First-principles data

We ran r2SCAN+rVV10 on the (311) facet of ordered In$_{0.875}$Al$_{0.125}$P in F-43m and found that its surface energy is 1.05 J/m^2.
When the (10-11) facet of Ir$_2$Si$_3$ in P6$_3$/mmc is calculated with DFT (r2SCAN), the surface energy is 1.60 J/m^2.
We ran DFT (r2SCAN) on the (110) facet of CaGe$_6$N$_8$ in Imm2 (remark: may be polar) and found that its surface energy is 1.79 J/m^2.
We ran DFT (r2SCAN) on the (100) surface of PbPo in Fm-3m and found that its surface energy is 0.21 J/m^2.
We ran r2SCAN+rVV10 on the (001) facet of Rb$_2$S$_5$ in P2$_1$2$_1$2$_1$ and found that its surface energy is 0.21 J/m^2.
When the (103) facet of LaZn$_2$PN$_4$ in I-42m is calculated with r2SCAN+rVV10, the surface energy is 1.95 J/m^2.
When the (001) facet of LaY$_3$Sc$_4$O$_{12}$ in Pm is calculated with DFT (r2SCAN), the surface energy is 1.38 J/m^2.
When the (104) facet of Ti$_3$PdAl$_4$ in P4/mmm is calculated with DFT (r2SCAN), the surface energy is 1.74 J/m^2.
We ran DFT (r2SCAN) on the (103) facet of PbY$_2$Te$_4$ in Pnma (remark: may be polar) and found that its surface energy is 0.35 J/m^2.
When the (110) facet of YInO$_3$ in I2$_1$2$_1$2$_1$ is calculated with DFT (r2SCAN), the surface energy is 1.25 J/m^2.
When the (11-1) facet of Pd$_2$InAs in P2$_1$/c is calculated with DFT (r2SCAN), the surface energy is 0.97 J/m^2.
We ran DFT (r2SCAN) on the (101) facet of Ce$_3$Ta$_2$N$_6$ in I4/mmm and found that its surface energy is 1.39 J/m^2.
We ran DFT (r2SCAN) on the (11-20) facet of MgZr$_3$Co$_8$ in R3m and found that its surface energy is 2.33 J/m^2.
We ran DFT (r2SCAN) on the (100) facet of Mg$_3$Ir$_2$P$_2$ in C2/m and found that its surface energy is 0.75 J/m^2.
We ran DFT (r2SCAN) on the (11-23) facet of Nb$_3$O in R-3c and found that its surface energy is 1.79 J/m^2.
We ran DFT (r2SCAN) on the (110) surface of MnFe2Co3 in P4/mmm and found that its surface energy is 2.71 J/m^2.
When the (210) surface of Mg2Ge2As3P in C2 is calculated with r2SCAN+rVV10, the surface energy is 0.85 J/m^2.
When the (10-11) facet of Zr$_2$Fe$_3$Si in P6$_3$/mmc is calculated with DFT (r2SCAN), the surface energy is 2.47 J/m^2.
We ran DFT (r2SCAN) on the (100) facet of Zr$_3$Al$_3$C in Fd-3m and found that its surface energy is 1.96 J/m^2.
We ran DFT (r2SCAN) on the (101) facet of Y$_2$GaP in Cmcm and found that its surface energy is 0.98 J/m^2.
We ran DFT (r2SCAN) on the (0001) facet of Ti$_2$P in P-62m and found that its surface energy is 2.16 J/m^2.
We ran r2SCAN+rVV10 on the (100) facet of ZnInAlSe$_4$ in I-4 and found that its surface energy is 0.64 J/m^2.
When the (01-11) surface of Nb3Mo13 in R-3m is calculated with DFT (r2SCAN), the surface energy is 3.18 J/m^2.
When the (101) surface of Mn2GaGe in P21 is calculated with DFT (r2SCAN), the surface energy is 1.09 J/m^2.
We ran r2SCAN+rVV10 on the (310) facet of HgCd$_2$Se$_2$S in Cmc2$_1$ and found that its surface energy is 0.40 J/m^2.
When the (210) facet of Mg$_5$Ag$_3$ in I4/mcm is calculated with DFT (r2SCAN), the surface energy is 0.99 J/m^2.
When the (10-11) facet of Zr$_2$InN in P6$_3$/mmc is calculated with DFT (r2SCAN), the surface energy is 1.58 J/m^2.
We ran r2SCAN+rVV10 on the (010) surface of Mg2CdTe3 in Imm2 and found that its surface energy is 0.42 J/m^2.
We ran r2SCAN+rVV10 on the (001) facet of Ca$_3$TeSe$_2$ in Immm and found that its surface energy is 0.50 J/m^2.
We ran r2SCAN+rVV10 on the (100) facet of wurtz-stannite AgCd$_2$GaS$_4$ and found that its surface energy is 0.56 J/m^2.
We ran DFT (r2SCAN) on the (11-1) surface of PdPtSi2 in P21/m and found that its surface energy is 1.28 J/m^2.
When the (11-20) surface of MgZnTeSe in R3m is calculated with DFT (r2SCAN), the surface energy is 0.42 J/m^2.